r²SCAN run on LaCo (space group R-3m, No. 166), Au-for-Co substitution (Au_{Co}), 1 in 14 finished: energy of substitution = -1.11 eV
r²SCAN run on marcasite-type NiSe2 (space group Pnnm), Pt substituting for Ni, 1 in 8 finished: energy of substitution = 0.18 eV
PBEsol run on karelianite (vanadium sesquioxide), Li-for-vanadium substitution (Li_{V}), 1 in 16 finished: DOS within ~0.4 eV of EF = 0.543 states/eV per atom, spin polarisation in the vicinity of the Fermi level = 31.01 %, total magnetization of the cell = 15.19 Bohr magnetons, maximum local spin moment = 1.106 Bohr magnetons
r²SCAN run on Co4Pt4Ni5Rh (space group Pm, No. 6) finished: calculated VBM–CBM gap = 0.00 eV
PET-OMat-S (machine-learned potential) run on FeAlO4 (space group I41md, No. 109) (remark: not the ground state) finished: B0 = 142 GPa
HSE06 run on CsBeF3 (space group P212121, No. 19) finished: calculated VBM–CBM gap = 8.92 eV
SCAN+rVV10 run on (100)-oriented AlBP2 surface (space group Pmn21, No. 31), 8.6 Å film finished: electron affinity = 3.91 eV
r²SCAN run on MgCd3Hg3Te7 (space group Cm), neutral Te vacancy (site 5 of 7), 42-atom cell, from the pure elements (remark: doubtful: it includes the strain energy of another functional's geometry) finished: E_f = 2.32 eV
r²SCAN run on IrRhCuSi (space group F-43m, No. 216), neutral Cu on the Rh site (Cu_{Rh}), 32-atom cell (remark: doubtful: the average over energy may be far from the value at the Fermi level itself, and can even change the other way) finished: DOS within ~0.4 eV of EF = 0.330 states/eV per atom
WC run on ordered GeSe0.25Te0.75 (space group Cm, No. 8), neutral interstitial Te (Te_{i}), 24-atom cell finished: calculated ε(lowest unoccupied) − ε(highest occupied) = 0.000 eV
TM run on Ti2Ir2In (space group P4/mbm, No. 127), neutral Ti vacancy (V_{Ti}), 30-atom cell, from the pure elements (remark: doubtful: it includes the strain energy of another functional's geometry) finished: E_f = 4.12 eV
r²SCAN run on LaPdSn (space group P31m, No. 157), neutral Pd on the Sn site (Pd_{Sn}), 27-atom cell finished: mean radial shift ⟨Δr⟩ of the defect's first neighbours (negative if inward) = -0.018 Å, largest displacement of a host atom = 0.154 Å